Computed values

Formula	Space group	Functional	Remark	top zone-centre optical mode [1/cm]
monoclinic zirconium titanium vanadium carbide (Zr3Ti2VC6)	C2/m, #12	PET-OMAD-S (machine-learned potential)	without LO-TO splitting	698
orthorhombic intermetallic CoPt2Ni2	Imm2, #44	PET-OMat-S (machine-learned potential)	without LO-TO splitting	248
trigonal intermetallic NiCuAl	P3m1, #156	PET-OMat-S (machine-learned potential)	without LO-TO splitting	337
tetragonal CaFe2PAs	I4mm, #107	MACE-MPA-0 (machine-learned potential)	without LO-TO splitting	357